Calculated properties

When a copper adatom on rhodium (111) is calculated with RPBE (remark: the same calculation in r2SCAN+rVV10 missed its lab check on barriers), the hopping diffusion barrier in the easiest direction is 0.101 eV.
When an isolated Cu adatom on Ta(110) with 25% Ga in the top layer is calculated with DFT (PBEsol) (remark: not checked against measurements; the added element's arrangement is assumed), the hopping diffusion barrier in the easiest direction is 0.517 eV and the barrier for exchange with a surface atom is 0.728 eV.
We ran r²SCAN+rVV10 on a tungsten adatom on iridium (100) (remark: this method missed its lab check on barriers) and found that its hopping diffusion barrier in the easiest direction is 1.739 eV and its barrier for exchange with a surface atom is 0.973 eV.
We ran DFT (PBEsol) on an isolated W adatom on W(110) with in-surface Cu at a concentration of 1/4 ML (remark: not checked against measurements; the added element's arrangement is assumed) and found that its hopping diffusion barrier in the easiest direction is 1.237 eV and its barrier for exchange with a surface atom is 1.044 eV.
When a single Ru adatom on bare β-Si3N4(0001) is calculated with rev-vdW-DF2 (remark: the same calculation in r2SCAN+rVV10 missed its lab check on barriers; assumes that the spin changes freely along the path; the surface is metastable, as it has a lower form), the hopping diffusion barrier in the easiest direction is 2.181 eV.
We ran RPBE on a single Cu adatom on Cu(111) with Ga in a quarter of its top layer (remark: not checked against measurements; the added element's arrangement is assumed) and found that its hopping diffusion barrier in the easiest direction is 0.147 eV.
When a single Ru adatom on Co(0001) with Sb in a quarter of its top layer is calculated with RPBE (remark: not checked against measurements; the adatom is metastable, as it's lower once it enters or rearranges the surface; the added element's arrangement is assumed), the hopping diffusion barrier in the easiest direction is 0.378 eV and the barrier for exchange with a surface atom is 0.567 eV.
We ran r²SCAN+rVV10 on an isolated Mo adatom on Mo(110) with in-surface Si at a concentration of 1/4 ML (remark: not checked against measurements; the added element's arrangement is assumed) and found that its hopping diffusion barrier in the easiest direction is 0.910 eV and its barrier for exchange with a surface atom is 0.853 eV.
When a bismuth adatom on silver (111) is calculated with RPBE (remark: the same calculation in r2SCAN+rVV10 missed its lab check on barriers), the hopping diffusion barrier in the easiest direction is 0.045 eV.
When an isolated Ru adatom on Ru(0001) with in-surface Si at a concentration of 1/4 ML is calculated with DFT (PBEsol) (remark: not checked against measurements; the added element's arrangement is assumed), the hopping diffusion barrier in the easiest direction is 1.015 eV and the barrier for exchange with a surface atom is 1.072 eV.
We ran r²SCAN+rVV10 on a single H adatom on bare θ-TaN(0001), ending in Ta (remark: this method missed its lab check on barriers; the program warned about an electronic state; the slab's magnetism may be an artefact) and found that its hopping diffusion barrier in the easiest direction is 0.338 eV.
When a lone silicon adatom on otherwise adsorbate-free β-Mo2N(001) is calculated with rev-vdW-DF2 (remark: the same calculation in r2SCAN+rVV10 missed its lab check on barriers), the hopping diffusion barrier in the easiest direction is 1.439 eV.